Simulation summary

According to r²SCAN+rVV10, the reaction SiH3Cl(g) → SiH2Cl* + H* (dissociative adsorption; SiH2Cl goes to the Ge rest atom and H to the Ge adatom) at an adatom and the nearest rest atom (bare Ge and bare Ge) on 2×2 adatom structure of clean Ge(111) (1.66 nm² cell) has a ZPE shift of the forward reaction barrier, from the adsorbed state of -0.04 eV, a zero-point vibrational energy (ZPVE) correction to the TS energy, relative to the separated reactants of -0.02 eV, a ZPE shift of the initial-state adsorption energy (before reaction) of 0.02 eV and a ΔE_ZPE of the product state, referenced to the separated reactants of -0.01 eV.